{"formula": "LuZrGe4", "sg": "Amm2", "case": "(110) surface", "xc": "r2SCAN", "work function [eV]": 4.02}
{"formula": "(010)-oriented ordered ScIn₁.₅Al₀.₅ surface", "sg": "Cmmm, #65", "xc": "r2SCAN", "work function [eV]": 3.93}
{"formula": "(10-10)-oriented MgSi₈Sr₃ surface", "sg": "R32, #155", "xc": "r2SCAN", "work function [eV]": 3.62}
{"formula": "(10-13)-oriented GaMn₃V₂ surface", "sg": "P-3m1, #164", "xc": "r2SCAN", "work function [eV]": 4.47}
{"formula": "(114)-oriented Pt₂Sc surface", "sg": "I4₁/amd, #141", "xc": "r2SCAN", "work function [eV]": 4.25}
{"formula": "(100)-oriented Ba₄KO₅ surface", "sg": "I4/m, #87", "xc": "r²SCAN+rVV10", "work function [eV]": 3.24}
{"formula": "(210)-oriented CsCl-type BeRh surface", "xc": "PBEsol", "work function [eV]": 4.70}
{"formula": "(130)-oriented Rh₃Te₂ surface", "sg": "Cmcm, #63", "xc": "r²SCAN+rVV10", "work function [eV]": 4.59}
{"formula": "(201)-oriented Ni₂Sc₂Zn surface", "sg": "P4/m, #83", "case": "spin-restricted", "xc": "r2SCAN", "work function [eV]": 3.66}
{"formula": "(011)-oriented CoLa₄Ni surface", "sg": "P2₁/m, #11", "case": "spin-restricted", "xc": "r2SCAN", "work function [eV]": 2.59}
{"formula": "(10-14)-oriented Sb₃Sn surface", "sg": "R-3m, #166", "xc": "r²SCAN+rVV10", "work function [eV]": 4.67}
{"formula": "(102)-oriented Rh₂Sb₂Sr surface", "sg": "P4/nmm, #129", "xc": "r²SCAN+rVV10", "work function [eV]": 3.64}
{"formula": "(01-15)-oriented AgGa₂Li₂ surface", "sg": "R-3m, #166", "xc": "r2SCAN", "work function [eV]": 4.01}
{"formula": "SrAgIn4", "sg": "Cmcm", "case": "(150) surface", "xc": "r2SCAN", "work function [eV]": 3.69}
{"formula": "(211)-oriented Ta₅W₄ surface", "sg": "I4/mmm, #139", "xc": "r²SCAN+rVV10", "work function [eV]": 4.41}
{"formula": "SrMgGe", "sg": "Pnma", "case": "(101) surface", "xc": "r2SCAN", "work function [eV]": 2.42}